{"compound": "CdHgMgPbSe₄", "space_group": "I4̄", "method": "DFT-r2SCAN", "remark": "doubtful: the cell and its end members may not have kept one structure", "energy of mixing ΔE_mix (reference states: MgCd₂HgSe₄ and MgPb₂HgSe₄, both in space group I4̄2m) [meV/atom]": 4.372}